According to HSE06-D3(BJ)//r²SCAN+rVV10, the reaction O-Si(SiCl3)Cl2* + iPrOH → O-Si(SiCl3)Cl(OiPr)* + HCl (co-reactant's ligand exchange; following O-H* + Si2Cl6 → O-Si(SiCl3)Cl2* + HCl; the grafted Si is bonded to one O of the surface; SiCl3 = trichlorosilyl) on SiO2(101) (α-cristobalite, 4.9 single silanols/nm²) (1.63 nm² supercell) has a computed gap of the thin slab with its surface states (before the step) of 6.80 eV, a highest occupied level of the slab (before the step, relative to vacuum) of -8.32 eV, a lowest unoccupied level of the slab (before the step, relative to vacuum) of -1.52 eV, a computed gap of the thin slab with its surface states (at the transition state) of 5.57 eV, a computed gap of the thin slab with its surface states (after the step, with any gaseous product gone) of 6.76 eV and a highest occupied level of the slab (after the step, with any gaseous product gone, relative to vacuum) of -7.99 eV.